DFT results

ordered GaP0.25As0.75 (P3m1, #156), neutral antisite phosphorus on the gallium sublattice (site 7 of 8), cell size N_atoms = 48 by r²SCAN+D3(BJ) => total spin magnetic moment of the cell 0.000 μ_B, largest on-site spin moment 0.000 μ_B
LiNbO3-type zinc metagermanate, zinc-site manganese, substitution level 1/8 by SOGGA => total spin magnetic moment of the cell 5.001 μ_B, largest on-site spin moment 4.401 μ_B
rutile nickel(II) fluoride (P42/mnm, #136), nickel-site indium, substitution level 1/8 by N12 (remark: doubtful: the moment doesn't fit the electron count, so bands are partly filled on this k-mesh) => total spin magnetic moment of the cell 1.513 μ_B, largest on-site spin moment 1.538 μ_B
CaO4Y2 (Fd-3m, #227), yttrium-site lead, substitution level 1/16 by r²SCAN => total spin magnetic moment of the cell 1 μ_B, largest on-site spin moment 0.200 μ_B
In3N6Sc2Y (P4/mmm, #123), neutral vacant scandium site, cell size N_atoms = 48 by r²SCAN+rVV10 (remark: doubtful: the moment doesn't fit the electron count, so bands are partly filled on this k-mesh) => total spin magnetic moment of the cell 2.552 μ_B, largest on-site spin moment 0.233 μ_B
Cl6Mg2Mn, neutral antisite magnesium on the chlorine sublattice (next to 2 Mg and 1 Mn) in a sheet, cell size N_atoms = 27 by GGA-PBEsol => total spin magnetic moment of the cell 14 μ_B, largest on-site spin moment 4.389 μ_B
Heusler Co2HfSn (Fm-3m, #225), cobalt-site nickel, substitution level 1/16 by r²SCAN (remark: doubtful) => total spin magnetic moment of the cell 17 μ_B
ZrSnS3Se (P3m1), La substituting for Zr (site 2 of 2), 1 in 6 by RS-DDH (remark: doubtful) => total spin magnetic moment of the cell 1 μ_B, largest on-site spin moment 0.207 μ_B
Al2O8SnW (Cm, #8), neutral vacant aluminum site (site 2 of 2), cell size N_atoms = 36 by EV93 => total spin magnetic moment of the cell 2.995 μ_B, largest on-site spin moment 0.370 μ_B
O8P2RuSr (C2/m, #12), oxygen-site nitrogen (site 1 of 3), 3.12% N-doped by r²SCAN => total spin magnetic moment of the cell 7 μ_B, largest on-site spin moment 1.242 μ_B
In4Ga2As3Sb3 (P3m1), neutral Sb vacancy (site 2 of 3), 36-atom cell by GGA-PBEsol (remark: doubtful) => total spin magnetic moment of the cell 0.282 μ_B, largest on-site spin moment 0.018 μ_B
MgO5TiZr (Cmc21, #36), oxygen-site nitrogen (site 5 of 5), 3.33% N-doped by r²SCAN => total spin magnetic moment of the cell 1 μ_B, largest on-site spin moment 0.659 μ_B
AlPSSi, neutral antisite silicon on the aluminum sublattice in a sheet, cell size N_atoms = 48 by r²SCAN+D4 (remark: doubtful) => total spin magnetic moment of the cell 0.490 μ_B, largest on-site spin moment 0.020 μ_B
chalcopyrite silver aluminium telluride, silver-site mercury, substitution level 1/8 by r²SCAN (remark: doubtful) => total spin magnetic moment of the cell 0.500 μ_B, largest on-site spin moment 0.139 μ_B
SnI2O6F2, Cl substituting for O (site 1 of 3) in a sheet, 1 in 18 by r²SCAN => total spin magnetic moment of the cell 1 μ_B, largest on-site spin moment 0.154 μ_B
MnB2GeO6 (R-3), Si substituting for B, 1 in 8 by r²SCAN+rVV10 => total spin magnetic moment of the cell 19 μ_B, largest on-site spin moment 4.346 μ_B